Simulation summary

Crystal & Space group & Case & Method & Remark & Result \\
\hline
perovskite CaTiO3 with 1 In for Ti and 1 F for O in 8 formula units & - & lowest arrangement found, stress-free, space group P1 & HSE06 on r2SCAN+rVV10 geometries & not checked against measurements & calculated band gap 3.85 eV \\
initially bare Al(111), then modified (added F: 21.8 per nm²) & - & recoil ejection of AlF from the surface, kick along the outward normal to the group AlF as a whole with ligands that it shared with its neighbours, which has 3 Al-Al, 5 Al-F and 1 F-Al bonds to the surface and whose Al lies 1.01 Å below the highest atom, 0.83 nm² cell at 0 K & PBEsol on r2SCAN geometries & the same calculation in r2SCAN missed its lab check on differences between elements' cohesive energies & frozen-atom removal energy (to take neutral AlF far away with every atom frozen) 10.21 eV \\
H-saturated diamond(100)-(2×1) dimer rows, one H per dimer atom & - & etch step (*C)2(*CH)CH + H(g) → (*C)2CH2 + *CH• (H• breaking the C-C dimer bond), 1.01 nm² cell & RPBE//r2SCAN+rVV10 & r2SCAN+rVV10 missed its lab check on barriers; semilocal DFT tends to lower or remove radicals' barriers & activation barrier (from the adsorbed state) 1.52 eV; transition-state energy (relative to the separated reactants) 1.60 eV; reverse barrier 2.00 eV; overall barrier (largest rise from any state to a later one) 1.60 eV \\
hydroxylated (101) face of α-cristobalite SiO$_2$ with 4.9 OH nm⁻² present as single silanols & - & band of the O-H stretch of OH bonded to Si (one mode per cell) at the reacting site before the step O-Ru(C5H5)(CO)2* + H2O → O-Ru(OH)(CO)2* + CpH (earlier: RuCpEt(CO)2 binds at O-H and loses Et as C2H6), 1.6 nm² cell & DFT (PBEsol) & such values missed their lab check in r2SCAN+rVV10 & harmonic wavenumber 3626 cm-1 \\
HF-mediated In–P bond scission in the InP model cluster In(OH)$_2$(H$_2$O)-PH$_2$ in water & - & 1 further explicit water, etchant at 1 mol/L, an alternative to the lowest path found, a path on which the metal first binds the new group & ωB97M-V/SMD//B3LYP-D4 & this method missed its lab check; the metal has fewer neighbors than in many solids, so may react far more easily than its film; the metal may hold too few waters; ωB97M-V's barriers on metals are below measured ones & Gibbs energy barrier at 25 °C (largest rise from the reactants or any minimum reached first) 96.9 kJ/mol \\
gas-phase formation of ZrH$_3$Cl and AlH$_2$Cl from ZrH$_2$Cl$_2$ and AlH$_3$ via ligand exchange & - & - & collision-limit rate theory on r2SCAN-D4//ωB97X-D3(BJ) & not checked against measurements; no saddle was found, and the real rate may be far lower; the pair may be trapped as a complex & log10 of an upper bound on the rate constant in cm³ molecule⁻¹ s⁻¹ (100 °C, high-pressure limit) -17.2; log10 of an upper bound on the rate constant in cm³ molecule⁻¹ s⁻¹ (200 °C, high-pressure limit) -15.4; log10 of an upper bound on the rate constant in cm³ molecule⁻¹ s⁻¹ (300 °C, high-pressure limit) -14.2; log10 of an upper bound on the rate constant in cm³ molecule⁻¹ s⁻¹ (400 °C, high-pressure limit) -13.3 \\
amorphous In-Zn oxide (In:Zn = 5:1) & - & In atom (bonded to 5 O at 2.07 to 2.23 Å), defect-free, quenched sample 4 & HSE06 on r2SCAN geometries & such values missed their lab check, which had only other elements; a learned potential made the glass & quadrupole coupling C_Q of ¹¹⁵In -148 MHz \\
CdTe & F-43m & in biaxial tension in (100), equal strains in the plane, free along its normal & r2SCAN meta-GGA & - & stiffness of the softest long-wavelength acoustic wave (at 16% biaxial strain) 5.4 GPa \\
amorphous In-Ga-Zn oxide (In:Ga:Zn = 5:1:6) & - & O atom (bonded to 2 In and 1 Zn; 2.95 Å from the defect) at interstitial H (charge +1; as a hydroxyl; nearest metals Zn at 2.5 Å, Zn at 2.5 Å, Zn at 2.5 Å, Zn at 2.6 Å and Zn at 2.8 Å) & LAK on r2SCAN geometries & such values missed their lab check; a learned potential made the glass; includes a lasting rearrangement of the glass; the sign means little, as η is near 1 & quadrupole coupling C_Q of ¹⁷O -4.28 MHz \\
monoclinic HfO2 & P21/c & Nb on Hf's site next to S on O's site, charge -1, spin 1, on the O site with 3 Hf at a mean 2.08 Å, about C1 symmetry, nucleus: O with 2 Hf at 2.02 to 2.05 Å and 1 Nb at 2.16 Å, 2.16 Å from the atom with the most spin & PBEsol on HSE06 geometries & - & isotropic ¹⁷O hyperfine coupling a 2.04 MHz; axial ¹⁷O hyperfine coupling b (A∥ = a + 2b) -1.38 MHz; net spin on the atom (in its Voronoi cell) 0.061 electrons \\
InGaZnO4 (R3m) with Lu on 6.25% of the Ga sites (7.7×10²⁰ cm⁻³) & - & crystal with Ga and Zn in separate layers, periodic array of neutral dopants, at the undoped r2SCAN lattice, no spin-orbit coupling & TASK on r2SCAN geometries & not checked against measurements & band velocity relative to the undoped band's (corrected for the array's band folding, conduction band, at the level that one electron per dopant would reach) 0.99; spectral weight kept by the unfolded band (conduction band, at the level that one electron per dopant would reach) 98 %; share of the band on Lu (conduction band, at the level that one electron per dopant would reach) 0.6 %; share of the band on the replaced atom before doping (conduction band, at the level that one electron per dopant would reach) 1.1 % \\
AlN(0001) surface with three F atoms per four surface Al atoms & - & C atom (bonded to 3 H and C; C-C 1.57 Å) of intact adsorbed ZnEt2, coverage 1.00 per nm² & PBEsol ΔSCF on r2SCAN+rVV10 geometries & its lab check passed, but had no case like this; the slab has an unscreened polarization field; the slab's own field lowers the top's lines by roughly 0.55 eV against the substrate's; at best metastable, as a reacted form is lower; a bond of the surface opens & core-level C 1s binding energy (from the vacuum level of the adsorbate-free surface, calibrated to one measured line) 291.11 eV \\
amorphous Ga-Zn oxide (Ga:Zn = 2:1) & - & O atom (bonded to 2 Ga and 2 Zn at 1.87 to 2.37 Å), defect-free, quenched sample 8 & HSE06 on r2SCAN geometries & such values missed their lab check; a learned potential made the glass & quadrupole coupling C_Q of ¹⁷O 4.18 MHz \\
a shorted capacitor of tetragonal (P4mm) PbZr0.5Ti0.5O3 (001) between Pt(001) electrodes & - & 16 cation planes thick, ending in (Zr,Ti)O2 below and PbO above, ordered alloy, fcc Pt strained to fit the film, abrupt single-domain model & LDA on r2SCAN+rVV10 geometries & not checked against measurements; such voltages were far off in lab checks, mostly with the wrong sign & built-in voltage (top electron barrier minus bottom, at zero displacement field) 0.43 V \\
diamond cubic Si & Fd$\bar{3}$m, #227 & selenium at a substitutional site next to gallium at a substitutional site, charge 0, spin 1/2, about C3v symmetry, nucleus: Si with 3 Si at 2.34 Å and 1 Se at 2.49 Å, with the most spin, mean of 3 alike & HSE06 hybrid DFT & probably depends on the cell's size; the isotropic part lacks core polarization & isotropic ²⁹Si hyperfine coupling a -25.5 MHz; axial ²⁹Si hyperfine coupling b (A∥ = a + 2b) -11.6 MHz \\
bare ruthenium (0001) substrate & - & band of the Mo-F stretch of F bonded to Mo and Ru (mixed with the skeletal bend at Mo bonded to five F and three Ru; skeletal bend at Ru bonded to F and 9 Ru; the lower in wavenumber of 2 such; one mode per cell) at the reacting site after the step MoF6 → MoF5* + F*, 1.0 nm² cell & rev-vdW-DF2 & such values missed their lab check in r2SCAN+rVV10; the product may have lower forms & harmonic wavenumber 378 cm-1 \\
bare W(110) slab & - & surface W atom (bonded to 2 H and 10 W; level with the adsorbate-free surface's top heavy atom) beside reacted H2Se (split into Se (on W) and 2 × H (on W)), coverage 0.88 per nm² & RPBE ΔSCF on r2SCAN+rVV10 geometries & its lab check passed, but had no case like this; other products may be lower & core-level W 4f7/2 binding energy (from the Fermi level, calibrated to one measured line) 31.26 eV; core-level W 4f7/2 binding-energy shift (relative to the substrate's own line) -0.13 eV \\
bare monoclinic-phase ZrO$_2$ ($\bar{1}$11) substrate & - & surface Zr atom (bonded to 6 O and H; 0.9 Å below the adsorbate-free surface's top heavy atom) beside intact adsorbed SiHCl3, coverage 0.75 per nm² & HSE06 ΔSCF on r2SCAN+rVV10 geometries & its lab check passed, but had no case like this; its calibration, in a metal, may not carry over; at best metastable, as a reacted form is lower; less sure for a transition metal in a compound & core-level Zr 3d5/2 binding energy (from the vacuum level of the adsorbate-free surface, calibrated to one measured line) 186.46 eV \\
an O vacancy with added H near the interface of amorphous HfO2 on amorphous SiO2 & - & 2.7 Å into the amorphous HfO2 from interface 1 & r2SCAN meta-GGA & one site in one model; includes a wider rearrangement of the stack; a lower structure may be missing; not checked against measurements & passivation reaction energy (negative if exothermic) exchanging atoms with H2 molecules (Fermi level at mid-gap of amorphous HfO2) -0.23 eV \\
pristine (10$\bar{1}$0)-oriented slab of wurtzite-phase ZnO & - & surface Zn atom (bonded to 3 O, and to N of the adsorbate; level with the adsorbate-free surface's top heavy atom; one of 2 alike) beside the adsorbed product of the step Zr(NMe2)4 → Zr(NMe2)3* + NMe2*, coverage 0.75 per nm² & PBEsol ΔSCF on r2SCAN+rVV10 geometries & its lab check passed, but had no case like this; its calibration, in a metal, may not carry over; the product may have lower forms & core-level Zn 2p3/2 binding energy (from the vacuum level of the adsorbate-free surface, calibrated to one measured line) 1026.53 eV \\
CH3CH(CH3)NCH adsorbed on Al-terminated NiAl(100) & - & - & rev-vdW-DF2 & - & shortest bond from adsorbate C to surface Al 2.04 Å; shortest bond from adsorbate N to surface Al 2.00 Å; longest C-N bond length within the adsorbate 1.53 Å; C-C bond length within the adsorbate 1.53 Å \\
CoCp(CO)2 adsorbed on Co/Si-terminated CoSi(100) precovered with 2.6 N(CH3)2 per nm² & - & 1.56 nm² cell & rev-vdW-DF2 & an adsorbed state may be short-lived & shortest bond from adsorbate Co to surface Si 2.40 Å; shortest bond from adsorbate Co to surface Co 2.61 Å; shortest bond from adsorbate C to surface Co 1.78 Å; longest Co-C bond length within the adsorbate 2.16 Å; longest C-C bond length within the adsorbate 1.45 Å; longest C-O bond length within the adsorbate 1.19 Å \\
Ge(100)-(2×1), with one SH and one H on each dimer, and every SH on the same side of the row & - & reaction S-H* + Si2Cl6 → S-Si(SiCl3)Cl2* + HCl (first ligand exchange; SiCl3 = trichlorosilyl), 1.28 nm² cell & transition-state theory on HSE06-D3(BJ)//r2SCAN+rVV10 & r2SCAN+rVV10 missed its lab check on barriers & log10 of the rate constant of crossing the barrier in s⁻¹ (from the adsorbed state, 300 °C) 4.3; log10 of the rate constant of crossing the barrier in s⁻¹ (from the adsorbed state, 400 °C) 5.4 \\
conversion of H$_2$O$_2$ and Se(GeH$_3$)(GeH$_2$OH) to H$_2$O and Se(GeH$_3$)(OGeH$_2$OH) in an aqueous medium & - & undissociated molecules at 1 mol/L in pure water, no explicit solvent & PBE0-D3(BJ)/SMD//B3LYP-D4 & checked against only a few measurements & Gibbs energy of reaction at 25 °C -175.4 kJ/mol \\
a-InGaO (In:Ga = 1:2) & - & O atom (neighbours Ga at 1.81 Å (which has 4 O), Ga at 1.88 Å (5 O), In at 2.14 Å (6 O)), defect-free, quenched sample 6, 1 eV broadening, energy scale calibrated to ZnO's measured peak & r2SCAN with half a core hole & not checked against measurements; a learned potential made the glass & peak cross-section of the O K-edge absorption (1st of 4 peaks) 1.16 Mb; peak cross-section of the O K-edge absorption (2nd of 4 peaks) 0.78 Mb; peak cross-section of the O K-edge absorption (3rd of 4 peaks) 0.90 Mb; peak cross-section of the O K-edge absorption (4th of 4 peaks) 0.53 Mb \\
a-GaZnO (Ga:Zn = 1:2) & - & Zn atom (neighbours O at 1.91, 1.97, 2.00 and 2.13 Å; nearest metal Zn at 2.86 Å; 3.69 Å from the defect) at an O vacancy (charge +2; the missing O was bonded to 1 Ga and 3 Zn; nearest metals Zn at 2.3 Å, Zn at 2.8 Å, Zn at 3.3 Å, Zn at 3.3 Å and Zn at 3.6 Å) & LAK on r2SCAN geometries & such values missed their lab check; a learned potential made the glass; includes a lasting rearrangement of the glass & quadrupole coupling C_Q of ⁶⁷Zn 24.9 MHz; field-gradient asymmetry η 0.26 \\
Si2N2O & Cmc21 & B on Si's site next to O on N's site, charge -1, spin 1/2, about C1 symmetry, nucleus: N with 1 B at 1.54 Å and 2 Si at 1.70 to 1.71 Å, 1.54 Å from the atom with the most spin & PBEsol on HSE06 geometries & this charge is never the stable one & isotropic ¹⁴N hyperfine coupling a 13.0 MHz; axial ¹⁴N hyperfine coupling b (A∥ = a + 2b) 2.37 MHz; quadrupole coupling eQVzz/h of ¹⁴N -1.90 MHz; net spin on the atom (in its Voronoi cell) 0.062 electrons \\
a-InGaZnO$_4$ & - & nearest metal to an H on metal at interstitial H (charge -1) & HSE06 ΔSCF on r2SCAN geometries & not checked against measurements; a learned potential made the glass; without the cell's charged background, about 0.2 eV higher per unit of positive charge; some sites include a lasting rearrangement of the glass; most sites probably have a lower form & core-level In 3d binding-energy shift (relative to its element's mean in the defect-free film, mean over 17 sites where that is In) -0.06 eV; core-level In 3d binding-energy shift (relative to its element's mean in the defect-free film, lowest of 17 sites where that is In) -0.53 eV; core-level In 3d binding-energy shift (relative to its element's mean in the defect-free film, highest of 17 sites where that is In) 0.24 eV; core-level In 3d binding-energy shift (relative to its element's mean in the defect-free film, mean over the 9 sites where it's bonded to 4 O and 1 H) 0.02 eV; core-level Zn 2p binding-energy shift (relative to its element's mean in the defect-free film, mean over 31 sites where that is Zn) -0.06 eV \\
protonolysis reaction W(CH$_3$)$_5$(OH)(g) + H$_2$O(g) → W(CH$_3$)$_4$(OH)$_2$(g) + CH$_4$(g) & - & - & ωB97X-D3(BJ) & - & reaction entropy at 298 K and 1 bar -15.1 J/(mol K); zero-point contribution to the reaction enthalpy 4.7 kJ/mol \\
amorphous In-Ga-Zn oxide (In:Ga:Zn = 2:1:3) & - & In atom (bonded to 5 O; 2.70 Å from the defect) at interstitial H (charge -1; as a hydroxyl; nearest metals Zn at 2.1 Å, Zn at 2.3 Å, Zn at 2.4 Å, In at 2.5 Å and In at 2.7 Å) & r2SCAN meta-GGA & such values missed their lab check, which had only other elements; a learned potential made the glass; the structure isn't a minimum in HSE06; metals trap two of the electrons, and in HSE06 such forms are almost never as stable as charge +1; includes a lasting rearrangement of the glass & quadrupole coupling C_Q of ¹¹⁵In 137 MHz; field-gradient asymmetry η 0.73 \\
Ni2Si & Pnma & K migration by the vacancy mechanism, on Ni's site, paired with a vacancy of Ni, axes b < a < c & PBEsol on r2SCAN geometries & not checked against measurements; an upper bound; activation energies built on it missed their lab check & migration barrier (along [010]) 1.85 eV; upper bound on the migration barrier (in all three dimensions) 1.92 eV; top of the highest hop in which the guest moves (above the lowest guest-vacancy pair) 1.92 eV \\
monoclinic Ga$_2$O$_3$ & - & carbon substituting for oxygen next to carbon substituting for oxygen, charge +1, spin 1/2, on the O site with 3 Ga at a mean 1.91 Å and the O site with 3 Ga at a mean 1.91 Å, about Ci symmetry, nucleus: O with 3 Ga at 1.83 to 1.92 Å, 2.9 Å from the atom with the most spin, mean of 2 alike & HSE06 hybrid DFT & - & principal ¹⁷O hyperfine value (smallest in size) -4.77 MHz; principal ¹⁷O hyperfine value (middle in size) -4.92 MHz; principal ¹⁷O hyperfine value (largest in size) -11.4 MHz; core-polarization part of the isotropic ¹⁷O hyperfine coupling 1.50 MHz \\